r2SCAN gives a Zn atom (with a share of the trapped electrons; neighbours O at 1.94, 2.04 and 2.42 Å; nearest metal Ga at 2.49 Å; 1.68 Å from the defect) at an O vacancy (charge 0; the missing O was bonded to 1 Ga and 2 Zn; nearest metals Zn at 1.7 Å, Ga at 1.9 Å, Zn at 2.5 Å, Zn at 3.3 Å and Ga at 3.8 Å) in low-density non-crystalline InGaZnO₄ (mass density 5.53 g/cm³) (remark: such values missed their lab check; a learned potential made the glass; it may ionize in a larger cell) a quadrupole coupling C_Q of ⁶⁷Zn of 42.2 MHz and a field-gradient asymmetry η of 0.30.
ωB97X-D3(BJ) predicts that gaseous SbH⁺ (doublet, cation of: antimony monohydride) has a Hirshfeld charge on the Sb atom of 0.98 e, a Hirshfeld charge on the H atom of 0.02 e, a Hirshfeld spin population on the Sb atom of 0.98 and a Hirshfeld spin population on the H atom of 0.02.
r2SCAN gives two H at a single O vacancy site in amorphous In Zn oxide with In and Zn in the atomic ratio 1:5 (E_F − E_CBM = 0, vs. ½O₂ and ½H₂) (remark: a learned potential made the glass; not checked against measurements) a standard deviation over sites of the formation energy (charge +2) of 0.41 eV and a standard deviation over sites of the formation energy (charge 0) of 0.37 eV.
PBEsol + Boltzmann transport with a constant mean free path gives L12 LuGa₃ (after r2SCAN structural relaxation) (remark: the same calculation in r2SCAN missed its lab check) an ordinary weak-field Hall coefficient at 295 K (negative if electron-like) of 0.189 ×10⁻¹⁰ m³/C.